Calculated properties

Within GFN1-xTB (tight binding), rutile TiO2 [P42/mnm] (-2.4% biaxial strain in the (100) plane) is found to have a strain energy per atom of 8.393 meV/atom and a mean in-plane stress σ∥ (positive = tensile) of -6.031 GPa.

Co2TaZr2Si3 [No. 36] (-0.8% biaxial strain in the (001) plane) was studied in DFT-PBEsol, where its DOS near EF (about ±0.4 eV) equals 0.644 states/eV per atom, its strain energy per atom equals 2.275 meV/atom and its mean in-plane stress σ∥ (positive = tensile) equals -3.208 GPa.

Within MACE-MPA-0 (machine-learned potential), Cu3Ba2ScO7 [No. 47] is found to have a K0 of 81 GPa.

Within MACE-MPA-0 (machine-learned potential), NaLaOS [No. 129] is found to have a frequency of the lowest Γ-point optical mode (negative values denote imaginary frequencies) of 57.54 cm⁻¹.

alpha-NiS [P63/mmc] (+2.4% biaxial strain in the (11-20) plane, other dimensions held) was studied in DFT-PBE, where its DOS near EF (about ±0.2 eV) equals 0.659 states/eV per atom.

A 2D slab of ordered GeSe0.5Te0.5 (-2% uniaxial strain in its plane, at right angles to a shortest lattice vector) was studied in LDA+SOC, where its directional harmonic mean hole mass ⟨1/mh*⟩⁻¹ equals 0.199 m_e.

Within r²SCAN+D3(BJ), ordered In0.5Ga0.5O [No. 160] is found to have a volume of 15 A^3/atom.

ordered LiTa0.5Nb0.5O3 [No. 146] (at 9 GPa) was studied in DFT-PBEsol, where its volume equals 10 A^3/atom.

Within DFT-PBEsol, a 2D slab of aluminum chloride (-1% biaxial strain in its plane) is found to have a strain energy per atom of 1.402 meV/atom and an average in-plane stress (tensile positive) of -0.554 N/m.

Au3Mg [No. 221] was studied in WC (remark: doubtful), where its mean Fermi velocity ⟨vF⟩ equals 10.37 10⁵ m/s.

Within DFT-PBEsol, ordered PtNiGe0.5Si1.5 [No. 6] (-0.8% biaxial strain in the (001) plane) is found to have a unit-cell parameter a of 5.279 Å, a b of 3.477 Å, a cell length c of 5.945 Å, a ρ_calc of 10.11 g/cc, a nearest-neighbor distance averaged over all atoms of 2.342 Å and a shortest Ni nearest-neighbour distance of 2.282 Å.

Cd3Mn3O8 [No. 12] (+1.5% uniaxial strain along [010]) was studied in DFT-PBEsol, where its volume equals 12 A^3/atom.